Calculated properties

compound	space group	theory	remark	ΔH<sub>f</sub> [eV/atom]
Ru-Co compound Ru<sub>5</sub>Co<sub>7</sub>	P-6m2, No. 187	PBEsol	doubtful	0.11
Sc-Pt-Au compound ScPtAu	I4mm, No. 107	r2SCAN	-	-0.99
SrCoTeO<sub>5</sub>	C2/c, No. 15	PBEsol	-	-1.55
ordered Mg<sub>0.25</sub>Zn<sub>0.75</sub>S<sub>0.25</sub>Te<sub>0.75</sub>	Pm, No. 6	SOGGA	-	-0.50